Simulation summary

PET-OMat-S (machine-learned potential) predicts that Zn2SeTe in P3m1 (+1.5% biaxial strain in the (11-20) plane, other dimensions held) has an energy relative to the unstrained cell of 3.921 meV/atom and a mean in-plane stress, positive in tension of 1.534 GPa.
DFT-PBEsol predicts that Li2Cr3SO8 in R-3m has a largest spin moment on one atom of 2.656 μB.